{"compound": "metathesis reaction RuH2(O)F2 + SiH4 → RuH3(O)F + SiH3F in the gas phase", "method": "ωB97X-D3(BJ)", "remark": "a species has a lower, rearranged form", "R_Ru–F (reacting bond in reactant 1) [Å]": 1.87, "Mayer bond order in reactant 1 of the Ru–F bond involved in the reaction": 0.75, "Hirshfeld charge of Ru in the first reactant [e]": 0.75}